Calculations on VCo (Pm-3m) with r2SCAN yield a shear modulus of 105 GPa, a Young's modulus of 270 GPa, a Poisson ratio of 0.29, a density of 7.57 g/cm³, a hydrostatic bulk modulus of 210 GPa and a universal anisotropy index of 0.17.
With r2SCAN, we obtain for Ni5MgSc4 (P4/mmm, #123) a unscreened plasma energy of free electrons of 5.51 eV, a least unscreened plasma energy over polarisations of 5.08 eV, a lowest plasmon of 13.28 eV, a plasmonic quality −ε1/ε2 at 633 nm of 0.30, a sunlight absorbed by an opaque piece of 39 % and a daylight through a 10 nm film of 46 %.
With r2SCAN, we obtain for Pd5P (C2/m, #12) a mean Bader charge (Pd) of -0.06 e and a mean Bader charge (P) of 0.29 e.
Experiment gives S (Fddd) a band gap of 2.6 eV (300 K). With r2SCAN, we obtain for S (Cc) a r2SCAN gap without the coupling of 2.16 eV.
With r2SCAN, we obtain for ordered Ba0.25Sr0.75Zn (P4/mmm, #123) a field gradient Vzz (Ba) of 1.15 ×10²¹ V/m², a field gradient's asymmetry (Ba) of 0.00, a quadrupole coupling size (Ba) of 6.55 MHz, a highest NQR line (Ba) of 3.27 MHz, a field gradient Vzz (Zn) of -0.85 ×10²¹ V/m² and a field gradient's asymmetry (Zn) of 0.91.
With HSE06, we obtain for CoPt2Cu (P4/mmm) a theoretical band gap of 0.00 eV.
With r2SCAN, we obtain for InRuTh (C2/m, #12) a states at the Fermi level per eV per atom of its element (Th 6d) of 0.28, a states at the Fermi level per eV per atom of its element (Th 5f) of 0.13, a states at the Fermi level per eV per atom of its element (Ru 4d) of 0.45, a states at the Fermi level per eV per atom of its element (In 5s) of 0.039 and a states at the Fermi level per eV per atom of its element (In 5p) of 0.28.
With r2SCAN, we obtain for CuPd6Sr2Ge (C2/m, #12) an electrons per atom (filled shells, Pd 4d) of 9.5, a band centre from the Fermi level (filled shells, Pd 4d) of -2.67 eV, an electrons per atom (filled shells, Cu 3d) of 9.8, a band centre from the Fermi level (filled shells, Cu 3d) of -2.39 eV, an electrons per atom (filled shells, Ge 4s) of 1.5 and a band centre from the Fermi level (filled shells, Ge 4s) of -9.19 eV.